Calculated properties

Q: What does DD-r2SCAN give for O-site As in monoclinic HfO$_2$ (on the O site with 4 Hf neighbours at a mean 2.20 Å, net spin 1 μB at charge +4 and 0 μB at charge +3) (remark: it has rearranged away from the named sites; one charge is never the lowest (negative U); an unsure charge correction; such values missed their lab check)?
A: The free-to-bound emission linewidth at 0 K (electron capture in charge state +4) is 0.50 eV.